First-principles data

formula, space group, theory, splitting of the top two valence bands [eV]
Rb3Au3Sb2, R-3m, r2SCAN+rVV10, 0.14
Al2(Se2O5)(SeO3)2, Pc, r2SCAN meta-GGA, 0.00
Li2PtI6, R-3, r2SCAN+rVV10, 0.05
C24H34N4NiS4, P-1, r2SCAN+rVV10, 0.10
beta-glycine (C2H5O2N), P2_1, r2SCAN+rVV10, 0.00
RbNaAgCl3, P2_1/m, r2SCAN+rVV10, 0.07
tetradymite-type Bi2TeSe2, -, r2SCAN+rVV10, 0.41
Rb2AgAlH6, I4/mmm, r2SCAN meta-GGA, 2.79